Calculated properties

When a near-interface V_O–H defect in the a-Al2O3/β-Ga2O3(-201) stack (3.3 Å into β-Ga2O3 from interface 1) is calculated with r2SCAN meta-GGA (remark: one site in one model; shallow levels aren't counted; the passivant doesn't stay bonded at the defect), the stable charge with the Fermi level at the VBM of β-Ga2O3 is 3 e and the favored defect charge state with the Fermi level at EC of β-Ga2O3 is 1 e. When an O vacancy near the interface of amorphous SiO2 on β-Ga2O3(-201) (1.2 Å into the β-Ga2O3 from interface 2, at a site bonded to 3 Ga + 1 Si) is calculated with HISS (remark: one site in one model; shallow levels aren't counted), the stable charge with the Fermi level at the VBM of β-Ga2O3 is 2 e and the favored defect charge state with the Fermi level at EC of β-Ga2O3 is 0.00 e.